DFT results

formula; symmetry; system; theory; remark; result
sodalite-type Mg₄P₆N₁₂S; -; substitutional Ca impurity at the Mg site (Ca_Mg), 1 in 8; r2SCAN; -; "cell parameter a 8.330 Å; mean distance between the dopant and its 3 nearest neighbours 2.287 Å; ΔV_atom/V_atom 1.624 %"
Ag2HfCl6; P-31m; sheet, 1 layer; LDA; doubtful: it includes the strain energy of another functional's geometry; heat of formation -1.29 eV per atom
ferroelectric lithium tantalate; -; substitutional Au impurity at the Ta site (Au_Ta), 1 in 14; optB86b-vdW; doubtful: it includes the strain energy of another functional's geometry; substitution energy 11.67 eV
Ta₂HfTe₆; C2/m, monoclinic; nanosheet, 1 layer; HSE06+D3(BJ); -; vacuum work function 4.71 eV
PtCo₂W; I4̄m2, tetragonal; -; r2SCAN+rVV10; doubtful: it includes the strain energy of another functional's geometry; heat of formation -0.07 eV per atom
PbSr₄S₅; I4/mmm, tetragonal; substitutional O impurity at the S site (O_S) (next to 6 Sr), 1 in 25; HSE06; doubtful: it includes the strain energy of another functional's geometry; substitution energy 0.13 eV
FeHfGe(001) surface; P4/nmm, tetragonal; 6.2 Å film; N12; -; electron affinity χ 2.92 eV
GaCuPt₂; I4/mmm, tetragonal; -; PBEsol; -; compression modulus 221 GPa
PdNb; -; (101) slab, about 9 Å thick ({111} on the underlying cubic axes), with Mn for the outermost Nb; SCAN+rVV10; -; "average DOS within approximately ±0.2 eV of the Fermi level 0.697 states/eV per atom; spin polarization near EF -9.94 %; maximum spin magnetic moment on a single atom 4.209 μB"
Sn₄VS₅Se₅; P3m1, trigonal; neutral interstitial Li atom (Liᵢ), 45-atom cell; rVV10; doubtful: the cells may differ in a second way, such as a distortion that only some of them made, so their differences needn't come from the stated change; "net spin magnetization integrated over the cell 3.306 μB; maximum spin magnetic moment on a single atom 1.501 μB"
OsK₂Cs₂O₄(010) surface; C2/m, monoclinic; 9.6 Å film; HISS; -; ionization potential 3.86 eV
ordered BaAgAs₀.₅Sb₀.₅(112̄0) surface; P6̄m2, hexagonal; 9.4 Å film; LDA; -; ionization potential 3.77 eV